First-principles data

At the optB88-vdW//rev-vdW-DF2 level, the reaction Hf(N(CH3)2)3(NH3)(Cp)* → Hf(N(CH3)2)3(NH2)(Cp)* + H* on Hf/N-terminated HfN(100) (remark: this method puts whole depositions too far uphill) shows an energy of reaction with all species adsorbed separately of -1.73 eV.
According to r2SCAN+rVV10//rev-vdW-DF2, the step in which adsorbed CoCl2 and adsorbed SiCl3 react to give adsorbed CoCl and adsorbed SiCl4 on Co/Si-terminated CoSi2(110) (remark: this method puts whole depositions too far uphill) has an energy of reaction with all species adsorbed separately of 0.09 eV.
At the rev-vdW-DF2 level, the reaction ZrCpCl3* → ZrCl3* + (Cp)* on Al-terminated D023-ZrAl3(110) (remark: this method puts whole depositions too far uphill) shows an energy of reaction with all species adsorbed separately of 0.48 eV.
At the optB88-vdW//rev-vdW-DF2 level, AlI2* → AlI* + I*, Al/Cu-terminated η2-CuAl(001), axes b < c < a (remark: this method puts whole depositions too far uphill) shows an energy of reaction with all species adsorbed separately of -0.18 eV.
At the RPBE//rev-vdW-DF2 level, CCHCH2CCCHCHC(ads) → CCH2CHC(ads) + CCHCHC(ads) on O-covered Rh(211), initial O coverage 5.6 atoms nm⁻² (surface cell area 1.07 nm²) (remark: not checked against measurements; the surface itself rearranges; the layer rearranges into a higher form than its reference, and a lower one may exist; the search may have missed a lower arrangement of the layer) shows an energy of reaction with all species adsorbed separately of -0.12 eV.
According to optB88-vdW//rev-vdW-DF2, the elementary step MoI2(ads) + H(ads) → MoI(ads) + HI(ads) on the Si-terminated (110) surface of Mo5Si3 (remark: this method puts whole depositions too far uphill) has an energy of reaction with all species adsorbed separately of 2.60 eV.
According to r2SCAN+rVV10, the reaction SiH2Cl2 → SiH2Cl* + Cl* (dissociative adsorption) on bare wurtzite ZnO(10-10) (1.34 nm² supercell) (remark: not checked against measurements) has a reaction energy from infinitely separated reactants to the product, best site found of -2.72 eV.
According to optB88-vdW//rev-vdW-DF2, the dissociation of adsorbed HCHO into adsorbed HCO and H on the Si/Ti-terminated Ti5Si3(0001) surface (remark: not checked against measurements; the program warned about an electronic state) has an energy of reaction with all species adsorbed separately of -1.11 eV.
At the optB88-vdW//rev-vdW-DF2 level, I loss from SiI3CH3* to give SiI2CH3* and I* on the Si-terminated (210) facet of HfSi (axis convention b < c < a) (remark: not checked against measurements; an adsorbate has partly split) shows an energy of reaction with all species adsorbed separately of -0.98 eV.
According to RPBE//rev-vdW-DF2, the dissociation of adsorbed SiI2CH2CHCH2 into adsorbed CH2CHCH2 and SiI2 on Ni/Si-terminated NiSi(010) (lattice parameters b < a < c) (remark: not checked against measurements) has an energy of reaction with all species adsorbed separately of 0.01 eV.
According to optB88-vdW//rev-vdW-DF2, the reaction Si3H8* → SiH3SiH2SiH2* + H* on Si-terminated IrSi(011) (axes b < a < c) precovered with 7.6 Si per nm² (1.57 nm² cell) (remark: not checked against measurements) has an energy of reaction with all species adsorbed separately of -1.02 eV.
At the RPBE//r2SCAN+rVV10 level, the etch step *RuI + *I → RuI2(g) (the Ru is an adatom, and takes I from the terrace) on Ru(0001) with 1.0×10¹⁴ cm⁻² I adsorbed on the terrace (1.01 nm² surface cell) (remark: not checked against measurements; its electronic state is in doubt; the initial surface has a lower form) shows a reaction energy to the adsorbed products, before desorption of -0.06 eV.
At the PBE0-D3(BJ) on r2SCAN+rVV10 geometries level, the reaction Si-O + H2S → Si-SH + H-O of one molecule with one Si-O bond in phosphosilicate glass (P/Si molar ratio 0.125, simulated as Si32P4O74) (site selected as typical, Si–O distance 1.62 Å, first shell of 4 O for the attacked Si and 2 Si for the leaving O, Si–O–Si = 148°) (remark: the same calculation in r2SCAN+rVV10 missed its lab check on reaction energies; the glass is a bond-switching model) shows a reaction energy relative to the gas-phase molecule and the pristine glass (negative = exothermic) of 1.36 eV.
At the rev-vdW-DF2 level, the reaction Ti(N(CH3)2)2Cl2* + H* → Ti(N(CH3)2)Cl2* + HN(CH3)2* on Si/Ti-terminated C54-TiSi2(131) (axes a < b < c) (remark: this method puts whole depositions too far uphill) shows an energy of reaction with all species adsorbed separately of -1.07 eV.
At the r2SCAN+rVV10//rev-vdW-DF2 level, SiH4* dissociation to SiH3* + H* on Cl/Mo(321) with 7.2 Cl atoms/nm² (surface cell area 1.11 nm²) (remark: not checked against measurements; an adsorbed state may be short-lived; it may split as it lands) shows an energy of reaction with all species adsorbed separately of -1.68 eV.
According to RPBE//r2SCAN+rVV10, the etch step (*Si)2(*SiH)SiH + H2O2(g) → (*Si)(*SiH)SiH(OH) + *Si(OH) (H2O2 breaking the Si-Si back bond; biaxially strained by +2%) on Si(100)-(2×1):H with one H per dimer atom (1.23 nm² surface cell) (remark: not checked against measurements) has an energy change on forming the product from the separated reactants of -3.35 eV.
According to HSE06-D3(BJ)//r2SCAN+rVV10, the reaction O-H* + GeF4 → O-GeF3* + HF (first ligand exchange) on hydroxylated monoclinic HfO2(-111), with 2.3 terminal OH and 2.3 bridging OH per nm² (1.31 nm² cell) (remark: not checked against measurements) has an E(separated products) − E(separated reactants) of -1.85 eV, a ΔE_rxn from separated reactants to products still adsorbed on the surface of -2.51 eV and an energy change on desorption of the product molecule (adsorbed → gas) of 0.67 eV.
At the r2SCAN+rVV10//rev-vdW-DF2 level, the reaction Al(N(CH3)2)3Cl* → Al(N(CH3)2)2Cl* + N(CH3)2* on Al/Cu-terminated θ-CuAl2(101) (remark: this method puts whole depositions too far uphill; the surface itself rearranges) shows an energy of reaction with all species adsorbed separately of -0.73 eV.
According to rev-vdW-DF2, the transfer of one CH3CH(CH2)CH3 ligand from adsorbed Al(CH3CH(CH2)CH3)2 to the Al/Ru-terminated RuAl(110) surface to leave adsorbed Al(CH3CH(CH2)CH3) (remark: this method puts whole depositions too far uphill) has an energy of reaction with all species adsorbed separately of -0.33 eV.
At the PBE0-D3(BJ) on r2SCAN+rVV10 geometries level, the reaction Al-O + H2O → Al-OH + H-O of one molecule with one Al-O bond in LaAlO3 glass (lowest among the bonds of this kind examined) (remark: the same calculation in r2SCAN+rVV10 missed its lab check on reaction energies; a learned potential made the glass; the search is unsure in glasses with a metal; the attacked bond doesn't fully break; the energy may include a settling of the glass) shows a reaction energy relative to the gas-phase molecule and the pristine glass (negative = exothermic) of -1.66 eV.
According to r2SCAN+rVV10//rev-vdW-DF2, SiH3Cl* dissociation to SiH3* + Cl* over Si-precovered, Si-terminated NbSi2(10-12) (13.7 adatoms/nm²) (surface cell area 1.53 nm²) (remark: not checked against measurements; the surface itself rearranges; the layer has a lower arrangement that the search missed) has an energy of reaction with all species adsorbed separately of -1.14 eV.
At the rev-vdW-DF2 level, splitting of chemisorbed HCN into adsorbed CN and a hydrogen adatom on Al-terminated Ni2Al3(10-11) (remark: not checked against measurements) shows an energy of reaction with all species adsorbed separately of 0.49 eV.
At the rev-vdW-DF2//r2SCAN+rVV10 level, the reaction O-H* + NbF5 → O-NbF4* + HF (first ligand exchange) on hydroxylated α-Al2O3(0001), with 15.3 bridging OH per nm² (1.37 nm² cell) (remark: not checked against measurements) shows an E(separated products) − E(separated reactants) of -1.25 eV, a ΔE_rxn from separated reactants to products still adsorbed on the surface of -1.95 eV and an energy change on desorption of the product molecule (adsorbed → gas) of 0.70 eV.
According to HSE06-D3(BJ)//r2SCAN+rVV10, the etch step (*N)2SiF2 + HF(g) → (*N)SiF3 + *NH (HF breaking the Si-N back bond; once the site has reacted with 1 HF; the site also has a dative bond to *NH2) on β-Si3N4(0001) with 6.0 OH and 6.0 NH per nm² (1.50 nm² cell) (remark: not checked against measurements; other bonds change too; the surface is metastable, as it has a lower form) has a reaction energy E_rxn of product formation at the best site located, referenced to infinitely separated reactants of -1.58 eV.
According to HSE06-D3(BJ)//r2SCAN+rVV10, the reaction BCl2* → BCl* + Cl* (decomposition of an adsorbed fragment; the group's Cl moves to a surface Si atom that is two bonds from its site, and its B atom bonds to a surface Ge atom that is two bonds from its site) at the two atoms of one dimer (Si-BCl2 and Si-Cl) on otherwise clean 2×1 surface of fully strained Si0.5Ge0.5(001) on Si, in-plane strain −2.0% (2.36 nm² surface cell) (remark: not checked against measurements; one random arrangement of the alloy) has a best-site reaction energy to the product, among the sites sampled of -0.06 eV.
According to PBE0-D3(BJ) on r2SCAN+rVV10 geometries, the reaction Si-Si + H2S → Si-SH + H-Si of one molecule with one Si-Si bond in amorphous Si:H at 10 at.% H concentration (cell composition H12Si108) (at one reaction site screened for a low transition-state energy, with a 2.39 Å bond, first shell of attacked Si: 4 Si, of leaving Si: 4 Si at 94°, 120° and 124° from that bond) (remark: the same calculation in r2SCAN+rVV10 missed its lab check on reaction energies; a learned potential made the glass; some cells of the glass have a lower form) has a reaction energy relative to the gas-phase molecule and the pristine glass (negative = exothermic) of -0.22 eV.
At the RPBE//rev-vdW-DF2 level, the surface reaction Si3H8(ad) → SiH3SiH2(ad) + SiH3(ad) on Si-terminated Mo3Si(110) after deposition of 8.9 Si atoms/nm² (surface cell area 1.35 nm²) (remark: not checked against measurements) shows an energy of reaction with all species adsorbed separately of -1.17 eV.
At the RPBE//rev-vdW-DF2 level, the surface reaction SiHCl3_ad → SiHCl2_ad + Cl_ad on Si-terminated TaSi2(10-12) in the presence of 7.9 coadsorbed Br per nm² (surface cell area 1.53 nm²) (remark: not checked against measurements; the surface itself rearranges; the layer rearranges into a lower form than its reference; the layer rearranges into a higher form than its reference, and a lower one may exist; the layer has a lower arrangement that the search missed; may include a further rebuilding of the surface) shows an energy of reaction with all species adsorbed separately of 2.52 eV.
At the PBE0-D3(BJ) on r2SCAN+rVV10 geometries level, the reaction Si-O + H2 → Si-H + H-O of one molecule with one Si-O bond in amorphous SiOₓ with x = 1.75 (modelled as Si40O70) (lowest found in a search over such bonds) (remark: the same calculation in r2SCAN+rVV10 missed its lab check on reaction energies; the glass is a bond-switching model) shows a reaction energy relative to the gas-phase molecule and the pristine glass (negative = exothermic) of 0.30 eV.
According to optB88-vdW//rev-vdW-DF2, the reaction HCOOH* → HCOO* + H* on Ir(111) precovered with 1.9 hfac per nm² (1.61 nm² cell, hfac: hexafluoroacetylacetonate) (remark: not checked against measurements) has an energy of reaction with all species adsorbed separately of -0.58 eV.
At the PBE0-D3(BJ) on r2SCAN+rVV10 geometries level, the reaction Te-O + NH3 → Te-NH2 + H-O of one molecule with one Te-O bond in TeO2 glass (lowest among the bonds of this kind examined) (remark: the same calculation in r2SCAN+rVV10 missed its lab check on reaction energies; a learned potential made the glass) shows a reaction energy relative to the gas-phase molecule and the pristine glass (negative = exothermic) of -0.21 eV.
At the r2SCAN+rVV10 level, the ligand transfer O* + BBr3 → O-BBr2* + Br*, which hands Br to a top In atom (originally bonded to 5 O) on bare bixbyite In2O3(111) (1.78 nm² cell) (remark: not checked against measurements; includes a rearrangement of the surface; the ligand ends on another atom) shows an energy of the product relative to the separated reactants of -1.89 eV.